DFT results

Crystal & System & Method & Remark & rms electron–impurity matrix element times supercell volume at momentum transfer 1.25 Å⁻¹, 0.34 eV from the band edge [eV Å³] \\
\hline
diamond (Fd-3m) with 3.12% of the C atoms replaced by Si (5.5×10²¹ cm⁻³) & periodic array of neutral dopants, at the undoped r2SCAN lattice, no spin-orbit coupling & LAK on r²SCAN geometries & not checked against measurements & 20 \\